{"formula": "bare m-HfO₂(1̄11) surface", "case": "one impact of a neutral 25 eV Xe atom, incidence along the normal, b = 1.69 Å to O at the top and b = 0.10 Å to Hf at depth 0.9 Å below the top, aimed 0.1 Å from the highest Hf atom, slab at 0 K, depths referenced to the host's highest atom, positive below, negative above", "xc": "r2SCAN molecular dynamics", "remark": "one trajectory, not a mean", "depth of the projectile (at 1.3 fs) [Å]": -3.87, "depth of the projectile (at 11.6 fs) [Å]": -3.25, "depth of the projectile (at 22.3 fs) [Å]": -2.60, "depth of the projectile (at 33 fs) [Å]": -1.95, "depth of the projectile (at 43.8 fs) [Å]": -1.33, "depth of the projectile (at 55.7 fs) [Å]": -0.85}